| Compound | Symmetry | Case | Functional | Result | experiment |
|---|---|---|---|---|---|
| alpha-TiNBr | - | uniaxial strain ∥ [001]: -4.5%, transverse dimensions constant | PBE+D3(BJ) | lowest zone-centre optic mode frequency (negative when imaginary) 80.04 cm^-1 | - |
| InAlPAs | R3m | on the lattice of InGaPAs | GFN1-xTB (tight binding) | lowest zone-centre optic mode frequency (negative when imaginary) 29.15 cm^-1 | - |
| InSc$_{4}$YN$_{6}$ | Cm | - | PET-OMAD-S (machine-learned potential) | lowest zone-centre optic mode frequency (negative when imaginary) 112.7 cm^-1 | - |
| HgCdMgTe$_{3}$ | P3m1 | - | PBEsol+D3(BJ) | lowest zone-centre optic mode frequency (negative when imaginary) 20.00 cm^-1 | - |
| AlGa$_{5}$P$_{2}$As$_{4}$ | R3 | - | GFN1-xTB (tight binding) | lowest zone-centre optic mode frequency (negative when imaginary) 54.69 cm^-1 | - |
| NiKCsF$_{6}$ | F$\bar{4}$3m | - | PBEsol | lowest zone-centre optic mode frequency (negative when imaginary) 58.14 cm^-1 | - |
| Sn$_{3}$PbS$_{4}$ | R$\bar{3}$m | - | MACE-MPA-0 (machine-learned potential) | lowest zone-centre optic mode frequency (negative when imaginary) -32.71 cm^-1 | - |
| Au3SbS3 | R3c | - | PET-OMat-S+D3(BJ) (machine-learned potential) | lowest zone-centre optic mode frequency (negative when imaginary) 36.36 cm^-1 | - |
| ZnAu$_{2}$O$_{4}$ | I4$_{1}$/amd | - | MACE-MPA-0 (machine-learned potential) | lowest zone-centre optic mode frequency (negative when imaginary) 50.93 cm^-1 | - |
| NbTaN$_{2}$ | Pmma | - | PBEsol | lowest zone-centre optic mode frequency (negative when imaginary) 135.6 cm^-1 | - |
| InCdScC$_{2}$ | P$\bar{4}$m2 | - | PET-OMAD-S (machine-learned potential) | lowest zone-centre optic mode frequency (negative when imaginary) -36.96 cm^-1 | - |
| PbFCl-type CaHBr | - | biaxially strained by -1% in the (001) plane | SevenNet-l3i5+D3(BJ) (machine-learned potential) | lowest zone-centre optic mode frequency (negative when imaginary) 79.36 cm^-1 | - |
| AlRu$_{2}$Nb | P4/mmm | sheared by +6.75% between the [110] and [001] axes | LDA | lowest zone-centre optic mode frequency (negative when imaginary) 160.7 cm^-1 | - |
| Cu$_{3}$NaOS | R3m | - | MACE-MPA-0 (machine-learned potential) | lowest zone-centre optic mode frequency (negative when imaginary) 45.64 cm^-1 | - |
| Pt$_{2}$Si | I4/mmm | - | PBE | lowest zone-centre optic mode frequency (negative when imaginary) 128.4 cm^-1 | - |
| 1T-TiSe2 | P-3m1 | -2.4% biaxial strain in the (0001) plane | LDA | lowest zone-centre optic mode frequency (negative when imaginary) 144.6 cm^-1 | - |
| WTe2 | - | sheet, -0.8% biaxial strain in its plane | CHGNet 0.3.0 (machine-learned potential) | lowest zone-centre optic mode frequency (negative when imaginary) 90.25 cm^-1 | - |
| BiLiO$_{3}$ | R$\bar{3}$ | - | PBE | lowest zone-centre optic mode frequency (negative when imaginary) 82.41 cm^-1 | - |
| SnCdSeTe | R3m | on the lattice of SnGeSeTe | rVV10 | lowest zone-centre optic mode frequency (negative when imaginary) 48.28 cm^-1 | - |
| Y2InN3 | P-3m1 | - | PBE | lowest zone-centre optic mode frequency (negative when imaginary) 90.44 cm^-1; mean electronic dielectric constant ε$_{∞}$ 9.094; n$_{avg}$ (long-wavelength limit, mean over directions) 3.016 | - |
| SnHfO$_{4}$ | P$\bar{4}$m2 | - | CHGNet 0.3.0 (machine-learned potential) | lowest zone-centre optic mode frequency (negative when imaginary) -108.8 cm^-1 | - |
| Cd2SSe | P3m1 | +0.75% biaxial strain in the (0001) plane | Stillinger-Weber (force field) | lowest zone-centre optic mode frequency (negative when imaginary) 84.47 cm^-1 | - |
| HfSiO$_{4}$ | Cmmm | P = 1.5 GPa | PBEsol | lowest zone-centre optic mode frequency (negative when imaginary) 136.9 cm^-1; mean electronic dielectric constant ε$_{∞}$ 4.313 | HfSiO4 (phase not stated) at ambient pressure: electronic permittivity = 3.8 |
| AlGaSb$_{2}$ | P$\bar{4}$m2 | biaxially strained by -2% in the (001) plane | PBE | lowest zone-centre optic mode frequency (negative when imaginary) 57.68 cm^-1 | - |
| LaNbO4 | P-4m2 | on the lattice of YNbO4 | PBE | lowest zone-centre optic mode frequency (negative when imaginary) -232.2 cm^-1 | - |
| HfTiCN | P4/mmm | uniaxially strained by +0.8% along [001] | r²SCAN | lowest zone-centre optic mode frequency (negative when imaginary) 217.8 cm^-1 | - |
| TeSe | P3221 | +1.6% biaxial strain in the (0001) plane, other dimensions held | PBE+D3(BJ) | lowest zone-centre optic mode frequency (negative when imaginary) 40.42 cm^-1 | - |
| cubic perovskite PbCsF$_{3}$ | - | biaxially strained by +1% in the (001) plane | WC | lowest zone-centre optic mode frequency (negative when imaginary) -47.77 cm^-1 | - |
| CdSnS$_{2}$ | P4/mmm | - | PBE | lowest zone-centre optic mode frequency (negative when imaginary) 52.08 cm^-1 | - |
| InAlN2 | P3m1 | at 6 GPa | PBEsol | lowest zone-centre optic mode frequency (negative when imaginary) 137.8 cm^-1 | - |
| Ga$_{3}$AsSb$_{2}$ | Imm2 | - | PET-OMAD-S (machine-learned potential) | lowest zone-centre optic mode frequency (negative when imaginary) 56.18 cm^-1 | - |
| In$_{2}$SeS | - | isolated sheet, +1% in-plane uniaxial strain perpendicular to the shortest lattice vector | PBEsol | lowest zone-centre optic mode frequency (negative when imaginary) 38.69 cm^-1 | - |